Computed values

Formula  Space group  Functional  Remark  Ag2AlBS4–Na2AlBS4 mixing energy (I-4 endmembers as reference) [meV/atom]
Na3AgAl2B2S8  #5  r2SCAN  doubtful: the cell and its end members may not have kept one structure  -0.429